First-principles data

Compound  Case  Functional  Remark  Mo 3d5/2 binding energy (referenced to the Fermi level, calibrated to one measured line) [eV]  XPS chemical shift of Mo 3d5/2 from the substrate component [eV]  Mo 3d5/2 CLS in the initial-state approximation, relative to the substrate peak [eV]  Mo 3d5/2 final-state shift vs. the substrate line [eV]
bare Mo(110)  surface Mo atom (bonded to 10 Mo, and to C of the adsorbate; level with the adsorbate-free surface's top heavy atom) beside intact adsorbed Pt(MeCp)Me3, coverage 0.89 per nm²  r2SCAN ΔSCF on r2SCAN+rVV10 geometries  its lab check passed, but had no case like this; partly dissociated, with a bond stretched by over 18%  227.73  -0.17  -0.09  -0.08